r2SCAN+U predicts that LaNiIrO6 in P312 has a quadrupole coupling size (Ni) of 25.9 MHz, a highest NQR line (Ni) of 13.0 MHz, a field gradient Vzz (O) of -7.11 ×10²¹ V/m², a field gradient's asymmetry (O) of 0.67, a quadrupole coupling size (O) of 4.40 MHz and a highest NQR line (O) of 1.23 MHz.

r²SCAN predicts that bismuth oxyfluoride in Pbcm has a quadrupole coupling size (O) of 1.13 MHz, a highest NQR line (O) of 0.326 MHz, a field gradient Vzz (F) of -3.20 ×10²¹ V/m² and a field gradient's asymmetry (F) of 0.27.

r2SCAN+rVV10 predicts that Rb2AsHCl6 in Cm has a quadrupole coupling size (As) of 48.5 MHz, a highest NQR line (As) of 24.4 MHz, a field gradient Vzz (H) of 0.67 ×10²¹ V/m², a field gradient's asymmetry (H) of 0.00, a quadrupole coupling size (H) of 0.046 MHz and a highest NQR line (H) of 0.035 MHz.

r2SCAN+U predicts that Bi2ZnCrO6 in P1 has a quadrupole coupling size (Cr) of 26.6 MHz and a highest NQR line (Cr) of 14.1 MHz.

r2SCAN+U predicts that Cd2FePuO6 in R-3 has a quadrupole coupling size (O) of 2.58 MHz and a highest NQR line (O) of 0.755 MHz.

r²SCAN gives ThSc2 in R-3m a quadrupole coupling size (Sc) of 8.19 MHz and a highest NQR line (Sc) of 1.75 MHz.

r2SCAN+rVV10 gives TlBaScCl6 in P-31c a quadrupole coupling size (Cl) of 9.96 MHz and a highest NQR line (Cl) of 5.36 MHz.

r²SCAN gives Hf2TaAlB8 in P6/mmm a quadrupole coupling size (Ta) of 354 MHz, a highest NQR line (Ta) of 75.9 MHz, a field gradient Vzz (Al) of 0.79 ×10²¹ V/m², a field gradient's asymmetry (Al) of 0.00, a quadrupole coupling size (Al) of 2.81 MHz and a highest NQR line (Al) of 0.843 MHz.

r2SCAN+rVV10 gives SrCaMg2Bi4 in I4mm a quadrupole coupling size (Ca) of 0.228 MHz, a highest NQR line (Ca) of 0.049 MHz, a field gradient Vzz (Mg) of 0.09 ×10²¹ V/m², a field gradient's asymmetry (Mg) of 0.93, a quadrupole coupling size (Mg) of 0.412 MHz and a highest NQR line (Mg) of 0.110 MHz.

r2SCAN+rVV10 predicts that Rb2Na2BaBi2 in R-3m has a quadrupole coupling size (Na) of 2.30 MHz, a highest NQR line (Na) of 1.15 MHz, a field gradient Vzz (Ba) of 4.34 ×10²¹ V/m², a field gradient's asymmetry (Ba) of 0.00, a quadrupole coupling size (Ba) of 24.8 MHz and a highest NQR line (Ba) of 12.4 MHz.

r²SCAN gives LaScMg2Ag4 in R-3m a quadrupole coupling size (Sc) of 3.09 MHz, a highest NQR line (Sc) of 0.661 MHz, a field gradient Vzz (Mg) of 0.98 ×10²¹ V/m², a field gradient's asymmetry (Mg) of 0.00, a quadrupole coupling size (Mg) of 4.74 MHz and a highest NQR line (Mg) of 1.42 MHz.

r2SCAN+U predicts that K2SrMnF6 in P2_1/c has a quadrupole coupling size (Sr) of 9.94 MHz, a highest NQR line (Sr) of 1.64 MHz, a field gradient Vzz (Mn) of 0.48 ×10²¹ V/m², a field gradient's asymmetry (Mn) of 0.56, a quadrupole coupling size (Mn) of 3.85 MHz and a highest NQR line (Mn) of 1.10 MHz.